(V_O + H) near the interface of polar-oriented GaN with overlying SiO$_2$ (interface 1 between GaN (Ga face, (0001)) and amorphous SiO$_2$, 5.8 Å into the SiO$_2$) was studied in TASK (remark: one site in one model; the same calculation in HSE06 missed its lab check), where its (+1/-1) charge transition level above the VBM of GaN equals 2.80 eV.